DFT results

triclinic Cu₂ZnCdGa₂S₆ (space group P1); r2SCAN+D4; E_form -0.80 eV per atom
tetragonal cesium indium bromide (Cs₃InBr₄) (space group I4/mmm); DFT-HSE06; elastic modulus C44 3.33 GPa; νH 0.304; polycrystalline longitudinal sound velocity 2.282 km/s; polycrystalline transverse sound velocity 1.211 km/s; Debye temperature from elastic constants 111.9 K
tetragonal Y-Ti-Al compound YTi₂Al₄ (space group I4/mmm), (100) surface, 10.3 Å thick film; HISS; density of states within about 0.2 eV of the Fermi energy 0.683 states/eV per atom
hexagonal Ti-Pt-Al compound TiPtAl (space group P6₃/mmc), neutral antisite Al on the Ti sublattice (Al_Ti), 36-atom supercell; DFT-HSE06; density of states within about 0.4 eV of the Fermi energy 0.472 states/eV per atom
orthorhombic copper tin telluride (Cu₂SnTe₃) (space group Imm2), (100) surface, 6.5 Å thick film; r2SCAN+SOC; work function 4.90 eV
tetragonal Ba-Ca compound Ba₈Ca (space group I4/mmm), (100) surface, 6.4 Å thick film; vdW-DF-cx; density of states within about 0.2 eV of the Fermi energy 1.598 states/eV per atom
rhombohedral Mg-Zn compound Mg₅Zn (space group R32), Al at the Zn position (Al_Zn), 1/8 substitution; DFT-r2SCAN; substitution energy 0.14 eV
arsenopyrite-type FeAsTe; DFT-HSE06; mean atomic volume 17.6 Å³/atom
orthorhombic In₆AsSb₅ (space group Amm2), (110) surface, 8.4 Å thick film; DFT-HSE06; density of states within about 0.2 eV of the Fermi energy 0.267 states/eV per atom
tetragonal Mg-Ag-Cu compound MgAgCu (space group P4/nmm), (001) surface, 10.0 Å thick film; DFT-PBEsol; surface energy per unit area 1.15 J/m^2
Ta3VCu2 (space group Amm2); PET-OMAD-S (machine-learned potential); bulk modulus B 176 GPa
monoclinic Sc-Hf-Au compound ScHfAu₄ (space group C2/m), (010) surface, 3.5 Å thick film; optB88-vdW; calculated Eg 0.00 eV
Ge₂O₃, Se at the O position (Se_O) in a sheet, 1/18 substitution; DFT-HSE06 (remark: doubtful: it includes the strain energy of another functional's geometry); substitution energy 3.42 eV
monoclinic calcium nickel fluoride (CaNi₂F₆) (space group C2/m); DFT-HSE06; calculated Eg 6.41 eV
NdSF (space group P4/nmm), (001) surface, 6.8 Å film; DFT-HSE06; calculated Eg 2.69 eV; vs expt.: bulk NdSF (tetragonal, PbFCl type, P4/nmm): optical gap 2.6 eV (diffuse reflectance)
orthorhombic calcium magnesium oxide (Ca₃MgO₄) (space group Pmmm), neutral native Mg interstitial (Mgᵢ), pure-element reservoirs, 32-atom supercell; LAK (remark: doubtful: it includes the strain energy of another functional's geometry); formation energy E_f 5.73 eV